the gas-phase ion-pair formation e⁻ + iPrOH → CH3CHOH⁺ + CH3⁻ + e⁻ (parent molecule: isopropanol) was studied in B2GP-PLYP-D3(BJ)//ωB97X-D3(BJ) (remark: not checked against measurements), where its thermochemical threshold energy at 0 K equals 10.28 eV. Within LAK on r²SCAN geometries, an O atom (bonded to 2 Ga and 1 Zn; 2.77 Å from the defect) at interstitial H (charge +1; as a hydroxyl; nearest metals Ga at 2.3 Å, Zn at 2.5 Å, In at 2.6 Å, In at 2.9 Å and Ga at 2.9 Å) in non-crystalline In–Ga–Zn oxide with [In]:[Ga]:[Zn] = 1:3:6 (remark: such values missed their lab check; a learned potential made the glass) is found to have a quadrupole coupling C_Q of ¹⁷O of 5.29 MHz. Within HSE06, C on O's site in monoclinic ZrO2 in P21/c (charge +1, spin 1/2, on the O site with 3 Zr at a mean 2.09 Å, about C1 symmetry, nucleus: O with 4 Zr at 2.16 to 2.29 Å, 2.65 Å from the atom with the most spin) (remark: this charge is never the stable one) is found to have a principal ¹⁷O hyperfine value (smallest in size) of -5.46 MHz, a principal ¹⁷O hyperfine value (middle in size) of -5.63 MHz, a principal ¹⁷O hyperfine value (largest in size) of -18.8 MHz and a core-polarization part of the isotropic ¹⁷O hyperfine coupling of 3.25 MHz. The reaction PH3(g) + CH3* → PH2* + CH4(g) (exchange with a surface group; the molecule's H atom bonds to the surface group's C atom, and the rest of the molecule stays on the surface) at a surface Ga atom on otherwise clean (2×4)-reconstructed (001) surface of GaP with mixed dimers (neighbouring P site occupied by H, cell area 2.36 nm²) was studied in r²SCAN+rVV10 (remark: not checked against measurements), where its activation barrier (from the adsorbed state) equals 1.83 eV, its transition-state energy (relative to the separated reactants) equals 1.16 eV and its reverse barrier (from the adsorbed products) equals 2.16 eV. cubic Ge in Fd$\bar{3}$m, No. 227 (tensile loading in the [210] direction, uniaxial stress state) was studied in r2SCAN, where its distance between the Ge-Ge neighbours that the load stretches most (at 27.5% tensile strain) equals 2.720 Å. Within a collision-limit estimate on PBE0-D3(BJ), the gas-phase reaction CHF3 → CHF2 + F (remark: not checked against measurements) is found to have a log10 of an upper bound on the high-pressure rate constant in s⁻¹ (200 °C) of -38.6, a log10 of an upper bound on the high-pressure rate constant in s⁻¹ (300 °C) of -28.7 and a log10 of an upper bound on the high-pressure rate constant in s⁻¹ (400 °C) of -21.8. Interstitial H in Si2ON2 in Cmc21 was studied in DD-RSH-CAM, where its distance from the H atom to its nearest neighbour, N (charge +1) equals 1.02 Å and its distance from the H atom to its nearest neighbour, Si (charge -1) equals 1.52 Å. the gas-phase dissociative ionization e⁻ + C6H5I → C6H4I⁺ (SMILES Ic1[c]cccc1) + H + 2 e⁻ (parent molecule: iodobenzene) was studied in PBE0-D3(BJ)//ωB97X-D3(BJ), where its thermochemical threshold energy at 0 K equals 13.03 eV. a single Ru adatom on Cu(110) under 3% of biaxial compression was studied in transition-state theory on RPBE with r²SCAN+rVV10's prefactor (remark: not checked against measurements; the adatom is metastable, as it's lower once it enters or rearranges the surface), where its rate per path of hopping in the easiest direction (25 °C) equals 2.8e+06 s⁻¹, its rate per path of hopping in the easiest direction (100 °C) equals 4.5e+07 s⁻¹, its rate per path of hopping in the easiest direction (250 °C) equals 1e+09 s⁻¹ and its rate per path of hopping in the easiest direction (400 °C) equals 6e+09 s⁻¹. Within a collision-limit estimate on ωB97M-V//PBE0-D3(BJ), the gas-phase reaction CuCl(PH3) → CuCl + PH3 (remark: not checked against measurements) is found to have a log10 of an upper bound on the high-pressure rate constant in s⁻¹ (200 °C) of -0.3, a log10 of an upper bound on the high-pressure rate constant in s⁻¹ (300 °C) of 2.8 and a log10 of an upper bound on the high-pressure rate constant in s⁻¹ (400 °C) of 4.9. Within ωB97M-V//r²SCAN+rVV10, MeOH adsorbed on α-quartz SiO2(0001) with 9.7 geminal silanols per nm² (not dissociated, surface concentration 0.70E14 cm-2) (remark: the same calculation in r2SCAN+rVV10 missed its lab check) is found to have an adsorption energy (negative if bound) of -0.55 eV. Within HSE06 on r²SCAN geometries, a Ga atom (bonded to 5 O; 2.61 Å from the defect) at an O vacancy holding two H (charge 0; as two H on metals; the missing O was bonded to 2 Ga and 2 Zn; nearest metals Zn at 1.8 Å, Ga at 2.0 Å, Ga at 2.1 Å, Zn at 2.3 Å and Ga at 3.3 Å) in amorphous Ga-Zn oxide (Ga:Zn = 5:1) (remark: such values missed their lab check; a learned potential made the glass) is found to have a quadrupole coupling C_Q of ⁷¹Ga of 23.9 MHz. Within transition-state theory on HSE06-D3(BJ)//r²SCAN+rVV10, the reaction SiH3CH3(g) → SiH2CH3* + H* (dissociative adsorption) at two bonded surface atoms (bare Si and bare Si) on H/Si(110) surface, H-covered everywhere but the reaction site (periodic surface cell, 1.25 nm²) (remark: r2SCAN+rVV10 missed its lab check on barriers) is found to have a log10 of the rate constant of crossing the barrier in s⁻¹ (from the adsorbed state, 800 °C) of 10.5 and a log10 of the rate constant of crossing the barrier in s⁻¹ (from the adsorbed state, 1000 °C) of 10.8. Within r²SCAN+rVV10 with HSE06 band edges, the $\mathrm{Ti_{Ge}}$ defect in rhombohedral GeTe (chemical potentials referenced to the elemental phases) (remark: not checked against measurements) is found to have a formation energy with Fermi level in mid gap of -0.94 eV and a most stable charge with Fermi level in mid gap of 0.00 e. Within ωB97X-D3(BJ), gaseous TiI⁺ (triplet, cation of: titanium monoiodide) is found to have a Hirshfeld charge on the Ti atom of 0.94 e, a Hirshfeld charge on the I atom of 0.06 e, a Hirshfeld spin population on the Ti atom of 2.02 and a Hirshfeld spin population on the I atom of -0.02. polar orthorhombic ZrO$_{2}$ (space group 29) with cation-site Al at 6.25% and compensating O vacancies on 1.56% of the O sublattice (no applied stress, random alloy modelled by one Zr$_{30}$Al$_{2}$O$_{63}$ SQS, single-domain, axis convention: 1 the longest axis, 3 parallel to P on the fluorite-referenced branch) was studied in LDA (remark: not checked against measurements; functionals disagree widely), where its piezoelectric constant e33 equals -2.04 C/m². Within PBE0-D3(BJ), the gas-phase reaction VCl3(NH2) → VCl3 + NH2 is found to have a V-N distance to the leaving ligand in the reactant of 1.788 Å, a total Wiberg-Mayer bond order to the leaving ligand of 1.27, a relaxed force constant of the bond that breaks of 418 N/m, a Bader charge on the leaving ligand in the reactant of -0.32 e and an electronic dissociation energy to unrelaxed fragments of 316 kJ/mol. monoclinic (P21/c) HfO2 with Ti on 37.5% of the cation sites (stress-free, one quasi-random Hf20Ti12O64 cell) was studied in r²SCAN+rVV10, where its effective coordination number of Ti equals 6.0, its mean bond length of Ti equals 2.004 Å, its effective coordination number of Hf equals 6.7, its mean bond length of Hf equals 2.111 Å, its effective coordination number of O equals 3.3 and its mean bond length of O equals 2.071 Å. Within rev-vdW-DF2, substitutional Ru at the Al site 2.2 Å below the Al/Ir-terminated IrAl(110) surface (remark: this method missed its lab check on pure metals) is found to have a substitution energy (Ru taken from solid Ru, Al returned to solid Al) of 3.69 eV and a segregation energy (from the like site 4.4 Å deep, negative if this site is favored) of -0.39 eV. The reaction OH(surface) + 1/2 Br2(g) → Br(surface) + 1/2 O2(g) + 1/2 H2(g) on hydroxylated β-Ga$_{2}$O$_{3}$(010) (terminal OH: 5.8 nm⁻², bridging OH: 5.8 nm⁻²) after 2.9 OH → Br substitutions per nm² (1.37 nm^2 surface supercell) was studied in r²SCAN+rVV10 (remark: not checked against measurements), where its mean reaction energy (from zero up to this coverage) equals 1.28 eV. MoF6 adsorbed on clean Mo(110) surface (simulation cell cross-section 1.12 nm²) was studied in RPBE//r²SCAN+rVV10 (remark: not checked against measurements), where its molecular adsorption energy (negative if bound) equals -1.41 eV. CH on Se's site in free-standing monolayer 1T-PtSe2 was studied in HSE06 (remark: such values missed their lab check), where its transition level above valence band (0/-1) equals 0.75 eV, its transition level below conduction band (0/-1) equals 1.23 eV and its transition level relative to the vacuum level (0/-1) equals -5.39 eV. Within r²SCAN-D4//PBE0-D3(BJ), the gas-phase reaction SiMe3Cl + H2O → SiMe3(OH) + HCl is found to have a reaction enthalpy at 298 K of 10.8 kJ/mol. The reaction [C6H5N]H* + MoCl5 → [C6H5N]MoCl4* + HCl at a full inhibitor layer of aniline (bound by aniline + OH* → C6H6N* + H2O; 3.6 per nm²) on native oxide of Co metal (wurtzite CoO(0001) model, 5.7 bridging OH groups per nm²) (simulation cell cross-section 1.40 nm²) was studied in rev-vdW-DF2//r²SCAN+rVV10 (remark: not checked against measurements; from a constrained structure, not a true saddle; its electronic state is in doubt; this method nearly closes the oxide's gap), where its transition-state energy (relative to the separated reactants) equals -0.85 eV. polar orthorhombic (Pca21) Hf$_{0.5}$Zr$_{0.5}$O$_{2}$ with Gd on 3.12% of the cation sites and F on 1.56% of the anion sites (no applied stress, one quasirandom Zr$_{16}$Hf$_{15}$GdO$_{63}$F supercell, single-domain homogeneous reversal by way of the T phase (P4_2/nmc)) was studied in r²SCAN+rVV10 (remark: not checked against measurements), where its switching barrier equals 59.3 meV per formula unit, its energy of the reversed state relative to the start, with the dopants left in place equals 4.0 meV per formula unit and its spontaneous polarization (half the charge switched along c) equals 52.1 μC/cm². H + WF$_{6}$ → HF + WF$_{5}$ (abstraction, gas phase) was studied in ωB97M-V//ωB97X-D3(BJ) (remark: this method missed its lab check on transition metals' reaction enthalpies; strong spin-orbit coupling is left out), where its reaction enthalpy at 298 K equals -72.5 kJ/mol, its Gibbs energy of reaction at 100 °C and 1 bar equals -102.5 kJ/mol, its Gibbs energy of reaction at 200 °C and 1 bar equals -109.8 kJ/mol, its Gibbs energy of reaction at 300 °C and 1 bar equals -116.7 kJ/mol and its Gibbs energy of reaction at 400 °C and 1 bar equals -123.4 kJ/mol. F-atom loss on electron ionization of gaseous SFBr (products: SBr⁺ + F + 2 e⁻) was studied in B2GP-PLYP-D3(BJ)//ωB97X-D3(BJ) (remark: not checked against measurements), where its thermochemical threshold energy at 0 K equals 12.62 eV. Within r²SCAN+rVV10//rev-vdW-DF2, the surface reaction OH(ads) → H(ads) + O(ads) on Ir(211) (remark: not checked against measurements) is found to have a reaction energy (each species adsorbed separately) of -0.32 eV. Within HSE06 on r²SCAN geometries, an O atom (bonded to 2 In and 1 Ga; 3.89 Å from the defect) at an O vacancy holding one H (charge -1; as H on metal; the missing O was bonded to 3 In and 1 Ga; nearest metals Ga at 2.0 Å, In at 2.3 Å, In at 2.3 Å, In at 2.8 Å and Zn at 3.5 Å) in non-crystalline In–Ga–Zn oxide with [In]:[Ga]:[Zn] = 3:2:1 (remark: such values missed their lab check; a learned potential made the glass; it may ionize in a larger cell; metals trap two of the electrons, and in HSE06 such forms are almost never as stable as charge +1; includes a lasting rearrangement of the glass) is found to have a quadrupole coupling C_Q of ¹⁷O of 4.95 MHz. Within harmonic transition-state theory on optB88-vdW//rev-vdW-DF2, the RhH(PF$_{3}$)* fragmentation step giving RhH* + PF$_{3}$* on an Rh(111) slab (remark: the same calculation in rev-vdW-DF2 missed its lab check on barriers) is found to have a log10 of the backward rate constant in s⁻¹ (300 °C, per site at unit coverages) of 12.0. wurtzite GaN with 6.25% Zn on the cation sublattice compensated by V_N on 2.08% of N sites (fully relaxed, single Ga$_{45}$Zn$_{3}$N$_{47}$ SQS, single domain) was studied in LDA (remark: not checked against measurements), where its elastic constant C11 equals 337 GPa, its elastic constant C12 equals 132 GPa, its elastic constant C13 equals 96 GPa, its elastic constant C33 equals 378 GPa and its elastic constant C44 equals 87 GPa. Within r²SCAN+rVV10, a rutile (110) TiO$_{2}$/HfO$_{2}$ SL (P$\bar{1}$ phase, 2/2 cation-layer periodicity, no external stress) (remark: not checked against measurements) is found to have a mean bond length of Ti of 1.944 Å, a shortest bond of Ti of 1.808 Å, an effective coordination number of Ti of 5.1, a largest displacement of Ti from its ideal site of 0.25 Å, a mean bond length of Hf of 2.061 Å and a shortest bond of Hf of 2.044 Å.